DFT results

1. tetragonal zinc gallium aluminum sulfide (ZnGaAlS₄) in No. 82: r2SCAN mass density 3.29 g/cm^3, E_compound − E_competing phases 3 meV per atom, cohesive energy E_c 3.86 eV atom⁻¹
2. NdBiO3 in R3c: r2SCAN mass density 7.90 g/cm^3, E_compound − E_competing phases 90 meV per atom
3. orthorhombic I1 N1 Zn2 in No. 62: r²SCAN+rVV10 mass density 5.78 g/cm^3, E_compound − E_competing phases -55 meV per atom, cohesive energy E_c 2.74 eV atom⁻¹
4. orthorhombic C1 N4 Si2 in No. 41: r2SCAN mass density 2.23 g/cm^3, E_compound − E_competing phases 85 meV per atom, cohesive energy E_c 5.93 eV atom⁻¹